DFT results

[GGA-PBEsol] Co1 Ir1 O8 Rh2 (Cmmm, No. 65), neutral V_{Rh}, calculated in a cell of 24 atoms: average outward movement of the atoms coordinating the defect site = 0.067 Å, max. displacement of host atoms = 0.106 Å
[r²SCAN] double perovskite Cs2NaSbCl6 (Fm-3m), neutral Cs vacancy, 30-atom cell: average outward movement of the atoms coordinating the defect site = 0.073 Å, max. displacement of host atoms = 0.124 Å
[GGA-PBEsol] cadmium stannate (C2/m, No. 12), neutral Cd_{Sn}, calculated in a cell of 28 atoms: average outward movement of the atoms coordinating the defect site = 0.141 Å, max. displacement of host atoms = 0.270 Å
[r²SCAN] Ca2 Fe1 Ir1 O6 (C2/m, No. 12), neutral V_{O} (3-fold site), calculated in a cell of 40 atoms (remark: not the ground state; doubtful): average outward movement of the atoms coordinating the defect site = 0.045 Å, max. displacement of host atoms = 0.192 Å
[r²SCAN] NaBaBO3 (C2/m), neutral Na vacancy (site 2 of 2), 48-atom cell: average outward movement of the atoms coordinating the defect site = 0.178 Å, max. displacement of host atoms = 0.240 Å
[r²SCAN] Au4 Bi1 In7 (P-43m, No. 215), neutral V_{In} (site 3 of 3), calculated in a cell of 24 atoms: average outward movement of the atoms coordinating the defect site = 0.028 Å, max. displacement of host atoms = 0.126 Å
[r²SCAN] SnGeSi10 (P3m1), neutral Ge-on-Si antisite (site 5 of 10), 48-atom cell: average outward movement of the atoms coordinating the defect site = 0.030 Å, max. displacement of host atoms = 0.034 Å
[r²SCAN] C1 Hf2 N2 Nb2 (Imm2, No. 44), neutral V_{N} (site 1 of 2), calculated in a cell of 35 atoms: average outward movement of the atoms coordinating the defect site = 0.055 Å, max. displacement of host atoms = 0.069 Å
[r²SCAN] Ag1 Au1 Hf1 (I4mm, No. 107), neutral V_{Hf}, calculated in a cell of 27 atoms: average outward movement of the atoms coordinating the defect site = -0.048 Å, max. displacement of host atoms = 0.219 Å
[r²SCAN] Ga1 Ti3 (Pm-3n, No. 223), neutral V_{Ga}, calculated in a cell of 32 atoms: average outward movement of the atoms coordinating the defect site = 0.004 Å, max. displacement of host atoms = 0.021 Å
[r²SCAN] Ag1 Ti12 Zn3 (P4/mmm, No. 123), neutral V_{Zn} (site 2 of 2), calculated in a cell of 32 atoms: average outward movement of the atoms coordinating the defect site = -0.013 Å, max. displacement of host atoms = 0.047 Å
[r²SCAN+D3(BJ)] Hf2 S1 Se5 Sn1 (P3m1, No. 156), neutral V_{Se} (site 3 of 5), calculated in a cell of 36 atoms: average outward movement of the atoms coordinating the defect site = 0.017 Å, max. displacement of host atoms = 0.596 Å